Calculated properties

Compound & Symmetry & System & Theory & Result \\
\hline
ordered Hf0.5Zr0.5Nb2N & P21/m & superlattice, 2/2 stacking & DFT (r2SCAN) & volume 15.2 Å³ per atom \\
Zr3Ru2Ir & P4/mmm & - & DFT (r2SCAN) & D_calc 10.58 g/cc; mean NN distance 2.827 angstrom; lattice parameter a 3.290 angstrom; cell length c 9.686 angstrom; mean bond length at the Zr site for 8-fold coordination 2.832 angstrom \\